Ba3As2Bi (space group P-62m) by rMS-RPBEl -> formation energy -1.05 eV/atom
tetragonal Ba₂MgHgAs₄ (space group I-4m2) by mBEEF -> formation energy -0.80 eV/atom
orthorhombic BaGa₂B₂O₇ (space group Cmcm) by DFT-PBEsol -> formation energy -2.45 eV/atom
orthorhombic YTaBi₂O₈ (space group Immm) by DFT (LDA) (remark: doubtful: it includes the strain energy of another functional's geometry) -> formation energy -2.37 eV/atom
monoclinic Cd₃BeS₂Te₂ (space group Pm) by hybrid DFT (HSE06) -> formation energy -0.62 eV/atom
hexagonal AuBiO₂ (space group P6₃/mmc) by LAK (remark: doubtful: it includes the strain energy of another functional's geometry) -> formation energy -0.91 eV/atom
monoclinic Ba₅Se₂I₆ (space group C2/m) by rev-vdW-DF2 -> formation energy -2.03 eV/atom
rhombohedral CTe₂ (space group R-3c) by DFT-PBEsol (remark: doubtful: it includes the strain energy of another functional's geometry) -> formation energy 1.31 eV/atom
rhombohedral CoPtAl₆ (space group R3m) by SevenNet-0 (machine-learned potential) -> formation energy -0.13 eV/atom
hexagonal Mn₄AgC₂As (space group P-6m2) by BEEF-vdW -> formation energy -0.02 eV/atom
rhombohedral BaSrCd₂ (space group R3m) by SOGGA -> formation energy -0.20 eV/atom
Hf2S3Te (space group P3m1) by rev-vdW-DF2 -> formation energy -1.48 eV/atom